Q: What does r²SCAN give for the (30-1) surface of Mg2Si2As3P (space group C2)?
A: The E_surf is 0.78 J/m2.

Q: What does r²SCAN give for GdPtIn2 (space group Cmcm)?
A: The ΔHf is -0.86 eV atom⁻¹.

Q: What does r2SCAN+rVV10 give for the (110) surface of cubic C1 Th3 Tl1 (space group Pm-3m, no. 221)?
A: The WF is 2.77 eV.

Task: estimate the r²SCAN result for orthorhombic B2 Rh1 Ru2 Y1 (space group Cmmm, no. 65).
Answer: volume per atom 13.1 A^3/atom

Task: estimate the r²SCAN result for the (103) surface of tetragonal Ir3 Si1 (space group I4/mcm, no. 140).
Answer: WF 5.03 eV

Task: estimate the r²SCAN result for the (001) surface of monoclinic In1 S3 Y1 (space group P2₁/m, no. 11).
Answer: VBM depth below vacuum 6.90 eV

Q: What does PBEsol give for orthorhombic Ir1 Ni1 Zr1 (space group Imma, no. 74)?
A: The ΔHf is -0.65 eV atom⁻¹.

Task: estimate the r²SCAN result for the (010) surface of triclinic Ba1 Ga2 Se6 Si1 (space group P1, no. 1).
Answer: E_surf 0.35 J/m2

Q: What does RPBE give for the (0001) surface of rhombohedral Co2 Ni1 V1 (space group R-3m, no. 166)?
A: The hydrogen adsorption energy calculated with the RPBE functional is -0.57 eV.

Task: estimate the r2SCAN+rVV10 result for tetragonal Li1 Nd1 S2 (space group I4₁/amd, no. 141) (remark: 4f moments left out).
Answer: magnetization M 0.00 μ_B/atom

Task: estimate the r²SCAN result for hexagonal In1 Mg2 (space group P-62m, no. 189).
Answer: ΔHf -0.13 eV atom⁻¹

Task: estimate the RPBE result for orthorhombic Pd4 Si1 Zn1 (space group Pmc2₁, no. 26) (remark: on (102)).
Answer: RPBE potential of zero charge U_PZC -0.11 V and double-layer capacitance (RPBE) 16.7 μF/cm²

Task: estimate the r²SCAN result for the (11-20) surface of rhombohedral Co3 Fe1 Ge1 (space group R-3m, no. 166).
Answer: WF 4.80 eV

Q: What does r²SCAN give for zircon-type TbVO₄?
A: The ΔHf is -3.32 eV atom⁻¹.

Task: estimate the r²SCAN result for hexagonal Ge1 Ti2 (space group P6₃/mmc, no. 194).
Answer: ΔHf -0.61 eV atom⁻¹

Task: estimate the r2SCAN, against HSE06's band edges result for an Al-for-Si substitution in keatite (SiO₂).
Answer: EA − EV 2.75 eV and depth ΔE of the deepest defect level from the closer of Ec and Ev 2.75 eV